DFT results

Compound	Symmetry	System	measured	Method	Result
SrO2	I4/mmm, tetragonal	compare: structure	formation enthalpy = -651 kJ/mol	BEEF-vdW	DFT formation energy E_form (BEEF-vdW) -1.952 eV per atom; σ(ΔE_f) over the BEEF-vdW ensemble 0.280 eV per atom; standard deviation σ of ΔE vs. the lower-energy crystal structure in the trial report 8 meV/atom; proportion of the ensemble in which it is energetically favoured over the lower-lying structure from its trial report 0.00 %
m-Co4Al13	C2/m, monoclinic	compare: elements	-	BEEF-vdW	DFT formation energy E_form (BEEF-vdW) -0.364 eV per atom; σ(ΔE_f) over the BEEF-vdW ensemble 0.059 eV per atom
CaPd5	P6/mmm, hexagonal	compare: mixture	-	BEEF-vdW	DFT formation energy E_form (BEEF-vdW) -0.368 eV per atom; σ(ΔE_f) over the BEEF-vdW ensemble 0.089 eV per atom; spread in the energy relative to the mixture of competing phases 16 meV/atom; ensemble probability of stability against decomposition into its competing phases 34 %
W3Si4	I4/mmm, tetragonal	compare: elements	-	BEEF-vdW	DFT formation energy E_form (BEEF-vdW) -0.280 eV per atom; σ(ΔE_f) over the BEEF-vdW ensemble 0.235 eV per atom